{"formula": "HgK2Cl4", "sg": "No. 55", "xc": "r2SCAN+rVV10", "ρ_calc [g cm⁻³]": 3.54, "formation energy with respect to competing phases [meV/atom]": 4, "E_coh per atom [eV/atom]": 2.81}
{"formula": "Sn4TeSe3", "sg": "Pm", "case": "temperature: 900, bands: hse06, carriers: electrons, doping: 19", "xc": "AMSET without the carriers' screening of phonons (r2SCAN's bands fitted to HSE06's, with spin-orbit coupling)", "electron mobility at 900 K (AMSET) [cm²/(V s)]": 42, "electron drift mobility along the second-best axis at T = 900 K from AMSET [cm²/(V s)]": 41, "fraction of electron scattering due to polar phonons in the pure crystal at 900 K [%]": 87, "polar optical phonon scattering rate of electrons in the pure crystal at 900 K [per ps]": 115.9, "electron drift mobility μ computed using AMSET at a carrier density of 10¹⁹ cm⁻³ and 900 K [cm²/(V s)]": 40, "electrical conductivity at an electron concentration of 10¹⁹ cm⁻³ and 900 K (AMSET) [S/cm]": 65}